Simulation summary

Q: What does r2SCAN linear response, Monte Carlo give for low-temperature orthorhombic CuLa<sub>2</sub>O<sub>4</sub>?
A: The Néel point calculated by the linear-response method is 239 K.
In the lab, CuLa2O4 (Cmce) shows a Néel temperature of 310 K (single crystal, oxygen stoichiometric).